DFT results

hexagonal InPt5 (space group P-62m) | AM05 | average DOS within approximately ±0.4 eV of the Fermi level: 0.998 states/eV per atom
Pd3Au4 (space group Immm), (010) surface, 9.8 Å film | MS0 | workfunction: 5.2 eV
SiAsS, 2D slab | hybrid DFT (HSE06) | ionization energy: 6.1 eV
A15 Mo3Ge (space group Pm-3n), point defect In_{Mo}, 1/24 substitution | DFT (r2SCAN) | substitution energy E_sub: 2.8 eV